GGA-PBEsol predicts that Ba₃SrNb₂O₉ [P-3m1] (+1.2% uniaxial deformation along [11-20]) (remark: doubtful) has a directional harmonic mean hole mass ⟨1/mh*⟩⁻¹ of 1.798 mₑ.
r²SCAN gives Ni5InSn2 [R3m] (at 2 GPa) an atomic volume of 15 Å³/atom.
r²SCAN gives CuAg₅ [Cmmm] (biaxially strained by +3% in the (001) plane) (remark: doubtful: the k-mesh, or the interpolation on it, may be too coarse) a density of electronic states g(E) within roughly 0.2 eV on either side of the Fermi level of 0.261 states/eV per atom.
PET-MAD-S 1.6 (machine-learned potential) predicts that Cs₂GeBr₄ [I4/mmm] has a formation enthalpy of -1.6 eV per atom.
rVV10 gives C₃H₁₂GaN [R3m] (external pressure of 6 GPa) (remark: without LO-TO splitting) a maximum zone-center phonon frequency (no LO-TO splitting) of 3074 cm-1.
r²SCAN predicts that Zr2PtNiSi4 [Cmc21] (+2.25% biaxial strain in the (001) plane) has an atomic volume of 16 Å³/atom.
r2SCAN+rVV10 predicts that Re₈Ge [I4/mmm] has a formation enthalpy of 0.1 eV per atom.
PBEsol+DMFT predicts that ScHfIrCo [F-43m] (biaxially strained by -1% in the (110) plane) has a maximum long-time d-shell magnetic moment in the paramagnetic phase of 0.598 μ_B, a largest instantaneous d-electron local moment of 1.494 μ_B and an effective mass enhancement of 1.820.